Calculations on Ga2AlN3 [Cm] (-0.75% biaxial strain in the (001) plane) with MACE-MPA-0 (machine-learned potential) yield a total energy per atom referenced to zero strain of 1.276 meV atom⁻¹ and a direction-averaged in-plane stress σ_ip (positive for tension) of -2.423 GPa.
Calculations on Li2AuCuCd4 [R3m, No. 160] with PET-OMAD-S (machine-learned potential) yield a lowest ω_opt(Γ) (< 0 if imaginary) of 44.33 1/cm.
With AM05, we obtain for TaAg3 [Pm-3m] (+1.5% uniaxial strain along [111]) (remark: doubtful) a total energy per atom referenced to zero strain of 1.657 meV atom⁻¹.
Calculations on a nanosheet of ordered In0.5Ga0.5Te with MS2 yield a theoretical VBM–CBM gap of 1.62 eV.
With PBE, we obtain for SnSi2Ge3 [I-4m2, No. 119] ((001) biaxial strain, ε = -3%) a lattice constant a of 3.970 angstrom, a c of 17.80 angstrom, a D_calc of 4.648 g/cm³, an average nearest-neighbor distance of 2.447 angstrom, a shortest bond length from Sn to its first coordination sphere of 2.601 angstrom and a longest Sn bond length in the first coordination shell of 2.601 angstrom.
Calculations on Pt3In5Al [P3m1, No. 156] with MACE-MPA-0 (machine-learned potential) yield a volume of 21.9 Å³ per atom.
Calculations on VFeN2 [P-4m2] with PBEsol yield an electronic density of states near the Fermi level (within about 0.2 eV) of 0.771 states/eV per atom, a ⟨v_F⟩ of 2.232 10⁵ m/s, an electron spin polarization in an energy window around E_F of -0.91 % and a maximum atom-resolved spin moment of 0.317 μ_B.
Calculations on CaAu2O4 [I4_1/a, No. 88] with PBE yield an electron band mass of 2.77 m_e.
With r2SCAN, we obtain for Y2Lu5GaN8 [P4/mmm, No. 123] an elastic stiffness constant C13 of 95.92 GPa, an elastic stiffness constant C33 of 362.6 GPa, an elastic stiffness constant C44 of 139.5 GPa, a Hill-averaged Poisson ratio of 0.198, a longitudinal acoustic velocity (polycrystalline average) of 6.135 km s⁻¹ and a transverse wave speed c_T in a polycrystalline solid of 3.765 km s⁻¹.
Calculations on Ta2NbGe6 [C222, No. 21] with LDA yield a volume of 15.6 Å³ per atom.
With AM05, we obtain for ThIrPb [P-62m, No. 189] (remark: doubtful: it includes the strain energy of another functional's geometry) a formation energy of -0.60 eV per atom.
With PBE, we obtain for ordered In0.5Ga0.5As [P3m1, No. 156] ((0001) biaxial strain, ε = -1%) a lattice constant a of 4.168 angstrom, a c of 6.985 angstrom, a D_calc of 5.283 g/cm³, an average nearest-neighbor distance of 2.533 angstrom, a shortest bond length from As to its first coordination sphere of 2.493 angstrom and a longest As bond length in the first coordination shell of 2.678 angstrom.
With PBEsol, we obtain for a nanosheet of tin monoxide (isotropic in-plane strain of -2%) a theoretical VBM–CBM gap of 3.00 eV.
With PBE, we obtain for ordered Mg0.5Zn0.5Se [P3m1, No. 156] an electron band mass of 0.13 m_e.
With PET-OMat-S (machine-learned potential), we obtain for calcium fluoride [Fm-3m, No. 225] ((001) biaxial strain, ε = -3%) a total energy per atom referenced to zero strain of 14.35 meV atom⁻¹ and a direction-averaged in-plane stress σ_ip (positive for tension) of -5.666 GPa.
Calculations on a nanosheet of Sn2PtS4Se2 with PBEsol yield an IP of 6.19 eV.